First-principles data

O vacancy close to the Ge(001)/HfO2 interface, 2.3 Å into amorphous HfO2 from interface 2, the lower (001) face of Ge against HfO2, site bonded to 3 Hf by HSE06 (remark: one site in one model; shallow levels aren't counted; a lower structure may be missing) -> q for all EF within the Ge band gap 2 e
interstitial Cl in amorphous In-Ga-Zn-O with an In:Ga:Zn atomic ratio of 1:2:1, site where it relaxes to chloride at q = -1, with Cl–Zn bonds of 2.27 and 2.57 Å, Fermi level at the CBM, referenced to ½Cl2 by r2SCAN (remark: a learned potential made the glass; not checked against measurements; one site in one model) -> defect formation energy, q = -1 -0.72 eV